- C11H13ClN2O (space group P-1): r²SCAN+rVV10 NN H–O separation 1.01 Å, NN H–N separation 1.04 Å, NN C–H separation 1.08 Å, NN C–O separation 1.31 Å, NN C–N separation 1.34 Å, shortest C–C bond length 1.39 Å
- CsLiSnS2 (space group C2/m): r²SCAN+rVV10 NN Li–S separation 2.40 Å, NN Sn–S separation 2.56 Å, NN Cs–S separation 3.53 Å
- K4NaCe3O8 (space group R-3m, No. 166): r²SCAN+U NN Ce–O separation 2.29 Å, NN Na–O separation 2.51 Å, NN K–O separation 2.69 Å
- U3CrSb5 (space group P63/mcm): r2SCAN meta-GGA NN Cr–Sb separation 2.84 Å, shortest Sb–Sb bond length 3.10 Å, NN U–Sb separation 3.16 Å
- VNi7Sb2As2 (space group I4/mmm): r2SCAN meta-GGA NN Ni–As separation 2.30 Å, shortest Ni–Ni bond length 2.49 Å, NN V–Ni separation 2.49 Å, NN Ni–Sb separation 2.58 Å
- BaAgIn2Ge (space group I4mm, No. 107): r2SCAN meta-GGA NN Ag–Ge separation 2.64 Å, NN Ag–In separation 2.85 Å, NN Ba–Ge separation 3.53 Å
- La6CoRhIr2 (space group R3): r2SCAN meta-GGA NN La–Co separation 2.78 Å, NN La–Ir separation 2.87 Å, NN La–Rh separation 2.90 Å
- TaCoIrZn (space group F-43m, No. 216): r2SCAN meta-GGA NN Co–Zn separation 2.64 Å, NN Ta–Co separation 2.64 Å, NN Ta–Ir separation 2.64 Å
- Hf5ZrN5 (space group C2/m, No. 12): r2SCAN meta-GGA NN Hf–N separation 2.20 Å, NN Zr–N separation 2.27 Å
- Na2ScInO4 (space group P2/m, No. 10): r2SCAN meta-GGA NN Sc–O separation 2.14 Å, NN In–O separation 2.19 Å, NN Na–O separation 2.40 Å
- Ag6AuGa (space group P4/mmm, No. 123): r2SCAN meta-GGA NN Ag–Ga separation 2.86 Å, shortest Ag–Ag bond length 2.88 Å, NN Ag–Au separation 2.90 Å
- CrTi2Se6 (space group C2/m, No. 12): r²SCAN+rVV10 NN Ti–Se separation 2.49 Å, NN Cr–Se separation 2.51 Å
- CePdSb (space group P63/mmc, No. 194): r2SCAN meta-GGA NN Pd–Sb separation 2.66 Å, NN Ce–Pd separation 3.35 Å
- PaO2Cl (space group Cmcm, No. 63): r²SCAN+rVV10 NN Pa–O separation 2.08 Å, NN Pa–Cl separation 2.83 Å
- Ag3Zn3In (space group P63/m): r2SCAN meta-GGA shortest Zn–Zn bond length 2.70 Å, NN Ag–Zn separation 2.71 Å, NN Ag–In separation 2.89 Å
- La2Y2Au3 (space group I213, No. 199): r2SCAN meta-GGA NN La–Au separation 3.02 Å, NN Y–Au separation 3.04 Å
- Rb6Mn2CrCl12 (space group I4/mmm, No. 139): r²SCAN+U+rVV10 NN Cr–Cl separation 2.45 Å, NN Mn–Cl separation 2.50 Å, NN Rb–Cl separation 3.23 Å
- Sr2PtCmO6 (space group P21/c): r2SCAN meta-GGA NN Pt–O separation 2.00 Å, Cm–O nearest-neighbor distance 2.23 Å, NN Sr–O separation 2.53 Å
- Ca12PdZn6 (space group Im-3, No. 204): r2SCAN meta-GGA shortest Zn–Zn bond length 2.51 Å, NN Ca–Zn separation 2.98 Å, NN Ca–Pd separation 3.56 Å
- Gd2C2Cl (space group C2/c, No. 15): r2SCAN meta-GGA shortest C–C bond length 1.37 Å, NN Gd–C separation 2.28 Å, NN Gd–Cl separation 3.00 Å
- Li2B12H12 (space group P21/c, No. 14): r2SCAN meta-GGA NN B–H separation 1.19 Å, NN Li–H separation 2.01 Å
- La4PtSe2S (space group P2/m, No. 10): r²SCAN+rVV10 NN La–Pt separation 2.90 Å, NN La–S separation 2.95 Å, NN La–Se separation 3.05 Å
- USb2S6 (space group C2/m, No. 12): r²SCAN+rVV10 NN Sb–S separation 2.49 Å, NN U–S separation 2.51 Å
- PtSbP (space group P213, No. 198): r2SCAN meta-GGA NN Pt–P separation 2.46 Å, NN Sb–P separation 2.51 Å